DFT results

Calculations on an In atom (bonded to 5 O and 1 H; to 6 O without the defect; 2.03 Å from the defect) at an O vacancy holding one H (charge +1; as H on metal; the missing O was bonded to 1 In and 2 Ga; nearest metals Ga at 1.5 Å, Ga at 2.0 Å, In at 2.5 Å, In at 3.2 Å and Ga at 3.6 Å) in melt-quenched amorphous InGaZnO4 (quench rate 3 K/ps) with HSE06 on r2SCAN geometries (remark: such values missed their lab check, which had only other elements; a learned potential made the glass; includes a lasting rearrangement of the glass) yield a C_Q(¹¹⁵In) of -235 MHz.
Calculations on the complex formed by C on the Si site and N on the O site in low quartz (SiO2) (charge 0, C1 symmetry, local vibrational mode: the highest of 4, in a phonon gap) with r2SCAN yield a fraction of the mode's kinetic energy localized on the defect's C atom of 0.52, a fraction of the mode's kinetic energy on an O atom 1.40 Å from the defect's C (larger fraction of 2 such atoms) of 0.17, a fraction of the mode's kinetic energy on an O atom 1.40 Å from the defect's C (smaller fraction of 2 such atoms) of 0.07 and an angle between the c axis and the displacement of the defect C atom of 55 degrees.